HfSi2 [P21/m] by r2SCAN -> a-axis length 3.655 Å, unit-cell edge length b 3.644 Å, unit cell dimension c 7.520 Å, volumetric mass density 8.022 g/cm^3, mean nearest-neighbour (NN) spacing 2.553 Å, mean Hf–neighbor distance (10 nearest neighbors) 2.781 Å [experiment: HfSi2 (Cmcm): density = 8.02 g/cm³]
CrCuBaTe<sub>3</sub> [P2<sub>1</sub>/m] by r2SCAN -> a-axis length 8.756 Å, unit-cell edge length b 4.260 Å, unit cell dimension c 9.645 Å